Calculated properties

Boltzmann equation in r2SCAN predicts that orthorhombic AlAsO4 (aluminum arsenate) in Cmmm (temperature: 300, grain: 20) has an average lattice thermal conductivity at 300 K from the Boltzmann transport equation with r2SCAN of 48.95 W/mK, a minimum principal component of κph(300 K) from the BTE at the r²SCAN level of 25.67 W/mK, a lattice thermal conductivity anisotropy ratio κ_max/κ_min at 300 K (BTE, r2SCAN) of 2.69, a mean ratio of phonon line width to phonon frequency at 300 K (DFT-BTE, r2SCAN) of 0.78 %, a r2SCAN BTE coherent share of κ_lat at 300 K of 0.70 % and a r2SCAN orientationally averaged lattice thermal conductivity κ_lat for 20 nm grains at 300 K of 14.4 W/mK.